Computed values

Q: What does HSE06 on r2SCAN geometries give for a Ga atom (bonded to 5 O; to 4 O without the defect; 3.14 Å from the defect) at an O vacancy (charge +2; the missing O was bonded to 2 In and 2 Zn; nearest metals Zn at 2.0 Å, In at 2.2 Å, In at 2.5 Å, Zn at 2.6 Å and Ga at 3.1 Å) in amorphous InGaZnO<sub>4</sub> (remark: such values missed their lab check; a learned potential made the glass; includes a lasting rearrangement of the glass)?
A: The gallium-71 quadrupolar coupling C_Q is 14.1 MHz.

Task: estimate the LAK on r2SCAN geometries result for a Ga atom (bonded to 4 O; 3.58 Å from the defect) at an O vacancy holding one H (charge +1; as H on metal; the missing O was bonded to 4 Ga; nearest metals Ga at 1.8 Å, Ga at 2.1 Å, Ga at 2.2 Å, Ga at 2.3 Å and Ga at 3.4 Å) in amorphous Ga<sub>2</sub>O<sub>3</sub> (remark: such values missed their lab check; a learned potential made the glass).
Answer: gallium-71 quadrupolar coupling C_Q -19.5 MHz